DFT results

[PBEsol] orthorhombic SrPbHf2S4O2 (Imm2, orthorhombic) (remark: doubtful: the cell and its end members may not have kept one structure): enthalpy of mixing ΔH_mix from the Imm2 end members SrPbHf2O6 and SrPbHf2S6 = 7.393 meV/atom